W(110) (clean surface), surface W atom (bonded to 10 W, and to Si of the adsorbate; level with the adsorbate-free surface's top heavy atom) beside reacted SiMe3Cl (split into C3H9Si (on W) and Cl (on W)), coverage 0.88 × 10¹⁴ cm⁻² by r2SCAN+rVV10 (remark: other products may be lower) => shortest W–W bond length 2.67 Å, maximum W–W bond length 3.20 Å, length of the W-Si bond to the adsorbed species 2.63 Å